{"formula": "amorphous-phase Ta₂O₅", "case": "reaction Ta-O + H2O → Ta-OH + H-O of one molecule with one Ta-O bond, in the final state of the reaction at Ta in 5-fold O coordination, cleaving a typical 1.81 Å bond to O that linked 2 Ta at an angle of 141°", "xc": "r2SCAN+rVV10", "remark": "a learned potential made the glass; the attacked bond doesn't fully break", "Bader charge of the attacked Ta [e]": 2.99, "Bader charge of the leaving O [e]": -1.25, "Bader charge of the molecule's O [e]": -1.24, "Bader charge of the transferred H [e]": 0.65}
{"formula": "amorphous-phase Ta₃N₅", "case": "reaction Ta-N + HF → Ta-F + H-N of one molecule with one Ta-N bond, at one 2.16 Å bond picked as typical, with the attacked Ta bonded to 7 N, and the leaving N to 4 Ta at angles of 101°, 102° and 138° to the bond, before the molecule comes", "xc": "r2SCAN+rVV10", "remark": "a learned potential made the glass", "Bader charge of the attacked Ta [e]": 2.65, "Bader charge of the leaving N [e]": -1.54}